wurtzite ZnS, -0.5% uniaxial strain along [0001]; MS2; energy difference ΔE with respect to the unstrained lattice: 0.245 meV atom⁻¹; uniaxial stress σ (positive in tension): -0.627 GPa
MoTiN<sub>2</sub> [P3m1, #156], -1.5% biaxial strain in the (10-10) plane; PET-MAD-S 1.6 (machine-learned potential); energy difference ΔE with respect to the unstrained lattice: 8.413 meV atom⁻¹; average in-plane stress (σ<sub>xx</sub> + σ<sub>yy</sub>)/2 (tensile > 0): -8.970 GPa
FeMoPBi [P3m1], +1.12% shear strain between [0001] and [1-100]; DFT-PBE (remark: doubtful: it includes the strain energy of another functional's geometry); energy difference ΔE with respect to the unstrained lattice: 0.622 meV atom⁻¹
NbZrHf<sub>2</sub>O<sub>8</sub> [Pmm2, #25], +2% biaxial strain in the (001) plane; DFT-PBEsol (remark: doubtful); energy difference ΔE with respect to the unstrained lattice: 15.27 meV atom⁻¹
B2 AgMg [Pm-3m, #221], +3% biaxial strain in the (001) plane; EAM (force field); energy difference ΔE with respect to the unstrained lattice: -0.027 meV atom⁻¹; average in-plane stress (σ<sub>xx</sub> + σ<sub>yy</sub>)/2 (tensile > 0): 0.162 GPa
PbSnO2 [P4/nmm], -1.6% biaxial strain in the (001) plane; PBE+D3(BJ); energy difference ΔE with respect to the unstrained lattice: 4.552 meV atom⁻¹; average in-plane stress (σ<sub>xx</sub> + σ<sub>yy</sub>)/2 (tensile > 0): -2.309 GPa
LiCaAlP2 [Pmmm], -1.5% biaxial strain in the (001) plane; DFT-PBE (remark: doubtful); energy difference ΔE with respect to the unstrained lattice: -0.401 meV atom⁻¹
Au3Ag3Sn2 [Amm2], -3.6% biaxial strain in the (001) plane; MACE-MPA-0 (machine-learned potential); energy difference ΔE with respect to the unstrained lattice: 9.406 meV atom⁻¹; average in-plane stress (σ<sub>xx</sub> + σ<sub>yy</sub>)/2 (tensile > 0): -2.162 GPa
PtHfSe<sub>4</sub> [C2/m, #12], -1% biaxial strain in the (100) plane; vdW-DF-C09; energy difference ΔE with respect to the unstrained lattice: 1.657 meV atom⁻¹; average in-plane stress (σ<sub>xx</sub> + σ<sub>yy</sub>)/2 (tensile > 0): -1.147 GPa
beta-GaN, -2.4% biaxial strain in the (110) plane; DFT-PBEsol; energy difference ΔE with respect to the unstrained lattice: 17.23 meV atom⁻¹; average in-plane stress (σ<sub>xx</sub> + σ<sub>yy</sub>)/2 (tensile > 0): -10.18 GPa
GaInO<sub>3</sub> [R-3, #148], +2% biaxial strain in the (0001) plane, other dimensions held; DFT-PBE; energy difference ΔE with respect to the unstrained lattice: 12.07 meV atom⁻¹; average in-plane stress (σ<sub>xx</sub> + σ<sub>yy</sub>)/2 (tensile > 0): 7.981 GPa
α-AlLiO<sub>2</sub>, +1.6% uniaxial strain along [1-100]; DFT-PBE; energy difference ΔE with respect to the unstrained lattice: 2.222 meV atom⁻¹; uniaxial stress σ (positive in tension): 5.318 GPa
MoReO<sub>6</sub> [P6/mmm, #191], +2% biaxial strain in the (10-10) plane; PET-MAD-S 1.6 (machine-learned potential); energy difference ΔE with respect to the unstrained lattice: 15.24 meV atom⁻¹; average in-plane stress (σ<sub>xx</sub> + σ<sub>yy</sub>)/2 (tensile > 0): 8.096 GPa
GeSi<sub>2</sub>N<sub>4</sub> [P2<sub>1</sub>/m, #11], -1.6% uniaxial strain along [010]; DFT-PBEsol (remark: doubtful); energy difference ΔE with respect to the unstrained lattice: 4.160 meV atom⁻¹
Sn<sub>5</sub>PbCa<sub>2</sub> [Pmmm, #47], +1.5% shear strain between [100] and [001]; DFT-PBEsol (remark: doubtful); energy difference ΔE with respect to the unstrained lattice: 0.615 meV atom⁻¹
GeSi2O6 [C2], +2% biaxial strain in the (001) plane; PET-OMat-S (machine-learned potential); energy difference ΔE with respect to the unstrained lattice: 2.897 meV atom⁻¹; average in-plane stress (σ<sub>xx</sub> + σ<sub>yy</sub>)/2 (tensile > 0): 1.611 GPa